First-principles data

DFT (r2SCAN) gives Pb2KCsO3 (space group C2) an avg. distance from K to its 6 NNs of 2.953 Å and an avg. distance from Cs to its 6 NNs of 3.133 Å.

DFT-PBEsol gives K3In2I5 (space group C2/m) an avg. distance from K to its 6 NNs of 3.488 Å.